Calculated properties

crystal; symmetry; functional; volumetric mass density [g/cm3]; energy relative to competing phases [meV per atom]; cohesive energy [eV/atom]; total density of states (TDOS) at EF [per eV per atom]
Ni3 Ru1 Si4; Pm, monoclinic; r2SCAN; 6.56; 7; 5.39; 0.20